HSE06 run on Na2LiPSe4 (I-4), (100) surface, 14.2 Å film finished: γ_surf = 0.19 J m⁻²
r2SCAN run on CaIr2In7 (I4/mmm), (100) surface, 9.1 Å film finished: γ_surf = 0.88 J m⁻²
r2SCAN run on Mn₂Ag₂AsS₆ (C2/m), (110) facet, 10.1 Å film (remark: not the ground state; doubtful: it includes the strain energy of another functional's geometry) finished: γ_surf = 0.27 J m⁻²
SOGGA run on HfPd8Al2 (Immm), (001) surface, 18.2 Å film (remark: doubtful: it includes the strain energy of another functional's geometry) finished: γ_surf = 1.91 J m⁻²
LDA run on Ti4NiZn (P4/mmm), (110) surface, 6.3 Å film (remark: doubtful: it includes the strain energy of another functional's geometry) finished: γ_surf = 2.46 J m⁻²
r2SCAN run on Hf₃NbC₂Si₂ (P3m1), (11-20) facet, 4.8 Å film finished: γ_surf = 2.33 J m⁻²
LDA run on AuInSb (gold indium antimonide) (F-43m), (110) facet, 9.4 Å film (remark: doubtful: it includes the strain energy of another functional's geometry) finished: γ_surf = 0.59 J m⁻²
PBEsol run on FrLuS₂ (francium lutetium sulfide) (P6₃/mmc), (11-20) facet, 4.0 Å film finished: γ_surf = 0.36 J m⁻²
HSEsol run on alpha-Fe₂O₃, (11-20) facet, 4.7 Å film (remark: doubtful: it includes the strain energy of another functional's geometry) finished: γ_surf = 2.06 J m⁻²; vs experimental value: Fe2O3 (R-3c): mean surface energy 1.35 J/m² (300 K)
PET-OMat-S (machine-learned potential) run on Ti4TaAl5 (P2/m), (110) surface, 7.7 Å film finished: γ_surf = 1.97 J m⁻²
r2SCAN run on intermetallic Ti₃WNi₂ (P4/mmm), (110) facet, 8.7 Å film finished: γ_surf = 2.23 J m⁻²
vdW-DF2 run on intermetallic Y₃Rh₂In (P4/mmm), (110) facet, 9.5 Å film (remark: doubtful: it includes the strain energy of another functional's geometry) finished: γ_surf = 0.83 J m⁻²
PET-MAD-S 1.6 (machine-learned potential) run on CdPo (F-43m), (110) facet, 9.5 Å film finished: γ_surf = 0.28 J m⁻²
PBEsol run on K₂Li₂ThS₄ (potassium lithium thorium sulfide) (C2/m), (010) facet, 8.2 Å film finished: γ_surf = 0.77 J m⁻²
HSE06 run on B₄P₃As (P3m1), (11-20) facet, 4.8 Å film finished: γ_surf = 1.75 J m⁻²
r2SCAN run on BSi₂As (I-42d), (110) facet, 9.0 Å film finished: γ_surf = 1.69 J m⁻²